Calculated properties

Calculations on As at the Al position in PdAl (P2_13) (1 in every 16 substituted) with r2SCAN (remark: doubtful) yield a substitutional energy of 1.29 eV.
Calculations on Nb at the Ta position (next to 5 Ta and 3 W) in Ta4W3 (R-3m) (1 in every 16 substituted) with HSE06 yield a substitutional energy of -0.04 eV.
With rev-vdW-DF2, we obtain for Hf substituting for Y in ThSi2-type YSi2 (I41/amd) (1 in 10) (remark: doubtful: it includes the strain energy of another functional's geometry) a substitutional energy of 1.25 eV.
Calculations on O at the N position (site 2 of 6) in ScGaAl4N6 (P3m1) (1 in every 24 substituted) with LDA (remark: doubtful: it includes the strain energy of another functional's geometry) yield a substitutional energy of -0.85 eV.
With r2SCAN+SOC, we obtain for Zr substituting for Y (next to 3 S, 1 Se and 2 Si) in Y4SiSeS2 (P2/m) (1 in 16) (remark: doubtful: it includes the strain energy of another functional's geometry) a substitutional energy of 1.21 eV.
With HSE06, we obtain for Sn substituting for Al in Pt3Al (P4/mbm) (1 in 8) (remark: doubtful: it includes the strain energy of another functional's geometry) a substitutional energy of 1.47 eV.
Calculations on Se at the O position (site 1 of 4) in zinc silicate-V (Imma) (1 in every 16 substituted) with r2SCAN yield a substitutional energy of 5.91 eV.
With optB88-vdW, we obtain for Na at the Mg position (6-fold site) in majindeite (Mg2Mo3O8) (1 in every 4 substituted) (remark: doubtful: it includes the strain energy of another functional's geometry) a substitutional energy of 2.32 eV.
Calculations on Se substituting for As in AgAsS (Pnma) (1 in 8) with r2SCAN+SOC (remark: doubtful: it includes the strain energy of another functional's geometry) yield a substitutional energy of 0.81 eV.
With HSE06, we obtain for Al at the Ge position (4-fold site) in LiLaGe2 (Pnma) (1 in every 16 substituted) a substitutional energy of 0.62 eV.
Calculations on Ga at the Sn position in LaIr2SnSb (Cmme) (1 in every 6 substituted) with r2SCAN yield a substitutional energy of -0.19 eV.
Calculations on Ti at the Zr position in ZrNi2Al5 (I4/mmm) (1 in every 5 substituted) with r2SCAN yield a substitutional energy of 0.51 eV.
With HSE06, we obtain for Rh at the Sr position in distrontium cuprate (Immm) (1 in every 10 substituted) (remark: doubtful: the cell isn't fully relaxed) a substitutional energy of 3.46 eV.
With PET-OMat-S (machine-learned potential), we obtain for Si at the Ga position in Ca2AuGa (Fm-3m) (1 in every 8 substituted) a substitutional energy of 0.07 eV.
With HSE06, we obtain for Al substituting for Sn (site 2 of 2) in ScRu4Sn3 (I4/mmm) (1 in 12) a substitutional energy of -0.99 eV.
Calculations on Pb substituting for In in HfTi2In (P4/mmm) (1 in 8) with HSE06 yield a substitutional energy of 0.32 eV.